Simulation summary

We ran r2SCAN meta-GGA on orthorhombic Co3Gd2Si5 (space group Ibam, No. 72) and found that its crystal density is 7.06 g/cm³.
We ran r2SCAN+U on monoclinic MoNbCa2O6 (space group P21/c, No. 14) and found that its Nb–O nearest-neighbor distance is 1.99 Å, its Mo–O nearest-neighbor distance is 2.11 Å and its Ca–O nearest-neighbor distance is 2.33 Å.